Simulation summary

Task: estimate the r²SCAN result for NiCuP (P4/nmm).
Answer: shear modulus μ 35.0 GPa, Young modulus 97.7 GPa, Poisson's coefficient ν 0.40, ρ 7.05 g cm⁻³, bulk modulus 154 GPa and universal anisotropy index A^U 1.5

Q: What does r2SCAN+rVV10 give for InCrTe₂ (P3̄m1)?
A: The shear modulus μ is 20.3 GPa, the Young modulus is 52.4 GPa, the Poisson's coefficient ν is 0.29, the ρ is 6.37 g cm⁻³, the bulk modulus is 41.7 GPa and the universal anisotropy index A^U is 0.42.

Q: What does r²SCAN give for La₂Pd₄AlGe₃ (P4̄m2)?
A: The shear modulus μ is 38.2 GPa, the Young modulus is 103 GPa, the Poisson's coefficient ν is 0.35, the ρ is 8.10 g cm⁻³, the bulk modulus is 116 GPa and the universal anisotropy index A^U is 0.74.

Q: What does r²SCAN give for L21 NdAg₂In?
A: The shear modulus μ is 24.7 GPa, the Young modulus is 67.0 GPa, the Poisson's coefficient ν is 0.36, the ρ is 8.86 g cm⁻³, the bulk modulus is 79.1 GPa and the universal anisotropy index A^U is 0.63.